{"compound": "Fe2PtNi", "space_group": "P2/m", "system": "+3% uniaxial strain along [010]", "method": "WC", "magnetic moment per atom [μ_B/atom]": 1.66}